| crystal | space group | functional | modulus of elasticity in shear [GPa] | Young's modulus [GPa] | experiment |
|---|---|---|---|---|---|
| Fe2O(SO4)2 | No. 12 | r2SCAN+U | 36 | 89 | - |
| Ca11Fe2N10 | No. 8 | r²SCAN | 30 | 78 | - |
| Sc7ZrN8 | Fm-3m | r²SCAN | 173 | 411 | - |
| Ba5In4Te4S7 | No. 44 | r²SCAN | 16 | 42 | - |
| TlNbB2O6 | No. 33 | r²SCAN | 26 | 64 | - |
| Y3SnN | Pm-3m | r²SCAN | 65 | 158 | - |
| Sr(VO)2(PO4)2 | Fdd2 | r2SCAN+U | 67 | 168 | - |
| Ca3La2Sb3O14 | No. 12 | r²SCAN | 79 | 199 | - |
| FeB-type HfSi | - | r²SCAN | 103 | 255 | - |
| Cr | Pm-3n | r²SCAN | 125 | 325 | Cr (Im-3m): Young's modulus = 279 GPa (293 K); Cr (bcc, Im-3m): shear modulus = 117 GPa |
| Sr3Se2S | No. 9 | r2SCAN+rVV10 | 4 | 11 | - |
| Ni6(P3O10)(P2O7)2 | No. 11 | r2SCAN+U | 54 | 138 | - |
| Lu2ZrO5 | No. 15 | r²SCAN | 67 | 178 | - |
| ZnPo | F-43m | r2SCAN+rVV10 | 20 | 52 | - |
| Tm2O2(CN2) | No. 164 | r²SCAN | 30 | 83 | - |
| Sm2MnTiO6 | No. 14 | r2SCAN+U | 77 | 201 | - |
| Bi6IrO12 | No. 148 | PBEsol | 32 | 88 | - |
| LiNd2OsO6 | P21/c | r²SCAN | 60 | 156 | - |
| SrGa2(SeO3)4 | P-1 | r²SCAN | 34 | 86 | - |
| columbite-type MgV2O6 | - | r²SCAN | 67 | 175 | - |
| AgCdInPo3 | No. 8 | r2SCAN+rVV10 | 10 | 27 | - |
| Mn2GeO4 | No. 227 | r2SCAN+U | 70 | 185 | - |
| AlB | No. 160 | r²SCAN | 84 | 209 | - |
| YCuTe2 | No. 156 | r2SCAN+rVV10 | 27 | 69 | - |
| SrCaCu2O4 | No. 123 | r2SCAN+U | 74 | 186 | - |
| Ca3Nb2O8 | I41/a | r²SCAN | 58 | 151 | - |
| Li4TaO5 | C2/m | r2SCAN+rVV10 | 65 | 157 | - |
| TiMnAs2 | No. 164 | r²SCAN | 63 | 152 | - |
| Cd4TeSeS2 | I-42m | r2SCAN+rVV10 | 15 | 40 | - |
| LiZrSb | No. 129 | r2SCAN+D4 | 44 | 110 | - |
| NdSBr | P21/c | r2SCAN+rVV10 | 22 | 56 | - |
| ZrTi2N | No. 65 | r²SCAN | 96 | 237 | - |